Calculated properties

Compound	System	Theory	Remark	Result
amorphous SiO2 with 4.1 OH per nm²	reaction O-[C4H12NSi]* + MoO2Br2 → O-MoOBr2(O[C4H12NSi])* at a full inhibitor layer of bis(dimethylamino)dimethylsilane (bound by SiMe2(NMe2)2 + H* → SiC4H12N* + C2H7N; 2.1 per nm²), less one molecule per cell,, 1.45 nm² cell	rev-vdW-DF2//r²SCAN+rVV10	not checked against measurements; an unconfirmed saddle; one patch of a glass that a learned potential made; the reference layer relaxed to a lower form; the slab has a lower form	transition-state energy (relative to the separated reactants) 1.08 eV; activation barrier (from the adsorbed state) 1.70 eV
pristine W(110)	reaction [C2H5O]* + Hf(OtBu)4 → OtBu* + [C2H5O]Hf(OtBu)3 (Hf(OtBu)4 = tetrakis(tert-butoxo)hafnium) at a full inhibitor layer of ethanol (bound by EtOH → C2H5O* + ½ H2; 6.7 per nm²), less one molecule per cell,, in-plane cell area 1.48 nm²	optB88-vdW//r²SCAN+rVV10	not checked against measurements; from a constrained structure, not a true saddle; the reference layer relaxed to a lower form	transition-state energy (relative to the separated reactants) 3.65 eV; activation barrier (from the adsorbed state) 4.85 eV
a-Al2O3 (7.2 OH/nm²)	reaction O-H* + GaMe3 → O-GaMe2* + CH4 (GaMe3 = trimethylgallium) at a full inhibitor layer of (dimethylamino)trimethylsilane (bound by SiMe3(NMe2) + H* → SiC3H9* + C2H7N; 2.7 per nm²), in-plane cell area 1.11 nm²	rev-vdW-DF2//r²SCAN+rVV10	not checked against measurements; one patch of a glass that a learned potential made; the slab has a lower form	transition-state energy (relative to the separated reactants) 0.47 eV; activation barrier (from the adsorbed state) 1.01 eV; shift of the transition-state energy by the inhibitor (inhibited less uninhibited surface, each at its best site) 1.14 eV; reaction energy (from the separated reactants to the adsorbed products) -1.27 eV; reaction energy (from the separated reactants to the separated products) -1.14 eV
amorphous Si3N4 film surface with NH2 and NH site densities of 4.3 and 4.3 nm⁻², respectively	reaction [C6H5S]* + HfCp(NMe2)3 → NMe2* + [C6H5S]Hf(C5H5)(NMe2)2 (HfCp(NMe2)3 = (cyclopentadienyl)tris(dimethylamido)hafnium) at a full inhibitor layer of benzenethiol (bound by PhSH + NH2* → C6H5S* + NH3; 3.4 per nm²), less one molecule per cell,, in-plane cell area 1.16 nm²	rev-vdW-DF2//r²SCAN+rVV10	not checked against measurements; from a constrained structure, not a true saddle; its edge-sharing tetrahedra may be unusually reactive; one patch of a glass that a learned potential made; the slab has a lower form	transition-state energy (relative to the separated reactants) 3.33 eV; activation barrier (from the adsorbed state) 4.11 eV
pristine Ru(0001)	reaction Ru(tmm)(CO)3 → C7H5O3Ru* + H* (by C-H scission; Ru(tmm)(CO)3 = tricarbonyl(trimethylenemethane)ruthenium) at a full inhibitor layer of 1-hexyne (bound by BuCCH → C6H9* + ½ H2; 6.3 per nm²), less one molecule per cell,, in-plane cell area 1.57 nm²	rev-vdW-DF2//r²SCAN+rVV10	not checked against measurements	transition-state energy (relative to the separated reactants) 2.50 eV; activation barrier (from the adsorbed state) 2.86 eV; shift of the transition-state energy by the inhibitor (inhibited less uninhibited surface, each at its best site) 5.54 eV; reaction energy (from the separated reactants to the adsorbed products) 2.28 eV